Formula & Symmetry & System & Method & Remark & Result \\
\hline
orthorhombic Al$_3$In$_2$P$_3$Sb$_2$ & No. 44 & - & DFT (r2SCAN) & - & hole conductivity effective mass (directional harmonic mean) 0.296 mₑ; alloy formation enthalpy from the Imm2 parent compounds In$_5$P$_3$Sb$_2$ and Al$_5$P$_3$Sb$_2$ 6.626 meV atom⁻¹ \\
ilmenite-type CuO$_3$V & No. 148 & - & AM05 & doubtful & hole conductivity effective mass (directional harmonic mean) 2.242 mₑ \\
orthorhombic BiSbSe$_3$ & No. 31 & sheet, 1 layer thick & r²SCAN+D4 & doubtful & hole conductivity effective mass (directional harmonic mean) 0.582 mₑ \\
NaZn2GaO4 & I-42m & - & hybrid DFT (HSE06) & - & hole conductivity effective mass (directional harmonic mean) 0.872 mₑ \\
trigonal H$_2$ILa & No. 164 & sheet, thickness of 2 layers & PBEsol+D3 & - & hole conductivity effective mass (directional harmonic mean) 0.996 mₑ \\
orthorhombic ordered Ba$_{0.75}$Sr$_{0.25}$O & No. 65 & - & r²SCAN+rVV10 & - & hole conductivity effective mass (directional harmonic mean) 0.956 mₑ \\
monoclinic PtS$_{10}$Sn$_4$ & No. 12 & - & DFT (LDA) & - & hole conductivity effective mass (directional harmonic mean) 1.418 mₑ \\
trigonal Cd$_2$CsKSb$_2$ & No. 164 & - & TASK & - & hole conductivity effective mass (directional harmonic mean) 0.108 mₑ \\
monoclinic C$_2$Sr & No. 12 & - & DFT (r2SCAN) & doubtful & hole conductivity effective mass (directional harmonic mean) 3.426 mₑ \\
monoclinic Cd$_5$PbS$_6$ & No. 12 & - & DFT (r2SCAN) & - & hole conductivity effective mass (directional harmonic mean) 0.570 mₑ; Voigt–Reuss–Hill shear modulus 33.96 GPa; Young's modulus E in the Hill approximation 88.60 GPa; alloy formation enthalpy from the Fm$\bar{3}$m parent compounds PbS and CdS 5.245 meV atom⁻¹; polycrystalline Poisson's ratio ν (Hill average) 0.305; speed of sound (longitudinal, polycrystalline) 4.394 km s⁻¹ \\
rhombohedral Ba$_3$MoO$_9$W & No. 161 & - & GAM & - & hole conductivity effective mass (directional harmonic mean) 5.762 mₑ \\
rhombohedral Br$_2$Cd & No. 166 & - & MVS & doubtful & hole conductivity effective mass (directional harmonic mean) 1.381 mₑ \\
rhombohedral O$_8$PSr$_3$V & No. 160 & - & optB88-vdW & - & hole conductivity effective mass (directional harmonic mean) 2.342 mₑ \\
monoclinic Cd$_4$S$_2$SeTe & No. 8 & - & WC & doubtful: the gap is so narrow that the bands may be inverted & hole conductivity effective mass (directional harmonic mean) 0.166 mₑ \\
RbSbS2 & P-1 & - & DFT-PBEsol & - & hole conductivity effective mass (directional harmonic mean) 4.531 mₑ \\
LaAt3 & Cmcm & sheet, 2 layers & rVV10 & - & hole conductivity effective mass (directional harmonic mean) 0.349 mₑ \\
tetragonal BiBrCa$_4$Te$_2$ & No. 139 & - & DFT (r2SCAN) & - & hole conductivity effective mass (directional harmonic mean) 0.506 mₑ \\
ZnInPS & R3m & - & vdW-DF2 & - & hole conductivity effective mass (directional harmonic mean) 0.186 mₑ \\
orthorhombic HgS$_4$SeZn$_4$ & No. 44 & - & DFT-PBEsol & - & hole conductivity effective mass (directional harmonic mean) 0.290 mₑ; Voigt–Reuss–Hill shear modulus 27.68 GPa; Young's modulus E in the Hill approximation 73.57 GPa; polycrystalline Poisson's ratio ν (Hill average) 0.329; speed of sound (longitudinal, polycrystalline) 4.530 km s⁻¹ \\
hexagonal I$_7$Ta$_3$Te & No. 186 & - & HSE06+D3(BJ) & doubtful & hole conductivity effective mass (directional harmonic mean) 2.914 mₑ \\
M-type LuO$_4$Ta & - & - & DFT-PBEsol & - & hole conductivity effective mass (directional harmonic mean) 1.788 mₑ \\
K3NbSe2Te2 & Fmm2 & - & DFT-PBEsol & - & hole conductivity effective mass (directional harmonic mean) 0.716 mₑ \\
CsRbNa2Cd2O4 & C2 & - & DFT-PBEsol & - & hole conductivity effective mass (directional harmonic mean) 1.260 mₑ; maximum zone-centre vibrational frequency of the computational cell 460.8 cm⁻¹ \\
monoclinic As$_2$Ca$_4$CdMgP$_2$ & No. 8 & - & DFT (r2SCAN) & - & hole conductivity effective mass (directional harmonic mean) 0.615 mₑ; Voigt–Reuss–Hill shear modulus 33.29 GPa; Young's modulus E in the Hill approximation 82.12 GPa; alloy formation enthalpy from the Cmc21 parent compounds Ca$_2$MgPAs and Ca$_2$CdPAs 0.265 meV atom⁻¹; polycrystalline Poisson's ratio ν (Hill average) 0.233; speed of sound (longitudinal, polycrystalline) 5.287 km s⁻¹ \\
tetragonal CaPb$_4$SeTe$_4$ & No. 87 & - & DFT-PBEsol & - & hole conductivity effective mass (directional harmonic mean) 0.176 mₑ; alloy formation enthalpy from the I4/m parent compounds CaPb$_4$Te$_5$ and CaPb$_4$Se$_5$ 9.320 meV atom⁻¹ \\
monoclinic CsInP$_2$Zn & No. 12 & - & MS-PBEl & - & hole conductivity effective mass (directional harmonic mean) 0.721 mₑ \\
tetragonal CdHgMgS$_4$Zn & No. 82 & - & hybrid DFT (HSE06) & - & hole conductivity effective mass (directional harmonic mean) 0.426 mₑ; alloy formation enthalpy from the I$\bar{4}$2m parent compounds MgCdHg$_2$S$_4$ and MgCdZn$_2$S$_4$ -3.079 meV atom⁻¹ \\
monoclinic Cu$_2$HfSe$_3$ & No. 11 & - & vdW-DF-C09 & doubtful & hole conductivity effective mass (directional harmonic mean) 0.697 mₑ \\
rhombohedral Bi$_2$PbPo$_4$ & No. 166 & - & hybrid DFT (HSE06) & doubtful: the gap is so narrow that the bands may be inverted & hole conductivity effective mass (directional harmonic mean) 0.079 mₑ \\
rhombohedral Mg$_2$S$_3$Te$_2$Zn$_3$ & No. 160 & - & WC & - & hole conductivity effective mass (directional harmonic mean) 0.303 mₑ \\
monoclinic CdKLiO$_2$ & No. 12 & - & mBJ & doubtful & hole conductivity effective mass (directional harmonic mean) 2.518 mₑ \\
monoclinic PtS$_4$Sn & No. 10 & - & TASK & - & hole conductivity effective mass (directional harmonic mean) 0.902 mₑ \\